PBEsol predicts that As substituting for P in Y₂PTe in R3̄m (14.3% As doping) has a DOS near E_F (about ±0.4 eV) of 0.349 states/eV per atom.